DFT results

Compound	Space group	Case	Theory	Ead of Cl using RPBE [eV]	ΔE_OH* (RPBE) [eV]	ΔE(*Cl) − ΔE(*OH) (GGA-RPBE) [eV]
HfCu₄In	P6₃mc	(0001) surface plane	RPBE	-0.98	-0.58	-0.40